DFT results

SrBi2O4, sheet
functional: GGA-PBE
lattice constant a: 4.365 Å
lattice constant b: 6.542 Å
mean distance to the nearest neighbour: 2.143 Å
height between the outermost atoms: 6.450 Å
mean distance from Sr to its 7 nearest neighbours: 2.660 Å

TaMoTe<sub>4</sub> (P-6m2, #187)
functional: rev-vdW-DF2
lattice constant a: 3.606 Å
lattice constant c: 13.90 Å

NbWSe<sub>4</sub> (P-6m2, #187), P substitutional on Se (P<sub>Se</sub>) (next to 3 W), 25% P doping
functional: r²SCAN+rVV10
lattice constant a: 3.399 Å
lattice constant c: 12.53 Å
mean distance from the doped site to its 3 nearest neighbours: 2.402 Å
change in volume per atom: -2.528 %

SnGeSiN<sub>4</sub> (P2<sub>1</sub>/m, #11)
functional: r²SCAN
lattice constant a: 8.094 Å
lattice constant b: 3.119 Å
lattice constant c: 8.196 Å
density: 5.038 g/cm³
mean distance to the nearest neighbour: 1.801 Å
β of the conventional cell: 118.7 °

TiMo<sub>3</sub>Ge<sub>8</sub> (Pm, #6)
functional: GGA-PBEsol
lattice constant a: 6.369 Å
lattice constant b: 3.416 Å
lattice constant c: 8.647 Å
density: 8.092 g/cm³
mean distance to the nearest neighbour: 2.586 Å
β of the conventional cell: 90.06 °

ordered W<sub>0.75</sub>Mo<sub>0.25</sub>S<sub>0.5</sub>Se<sub>1.5</sub> (Cm, #8)
functional: rev-vdW-DF2
lattice constant a: 26.41 Å
lattice constant b: 3.268 Å
lattice constant c: 5.661 Å

Nb<sub>3</sub>AsP<sub>2</sub> (Imm2, #44)
functional: r²SCAN
lattice constant a: 3.373 Å
lattice constant b: 10.14 Å
lattice constant c: 11.54 Å

LiZnP (F-43m, #216), Ga substitutional on Zn (Ga<sub>Zn</sub>), 12.5% Ga doping
functional: GGA-PBEsol
lattice constant a: 5.691 Å
mean distance from the doped site to its 4 nearest neighbours: 2.483 Å
change in volume per atom: 1.641 %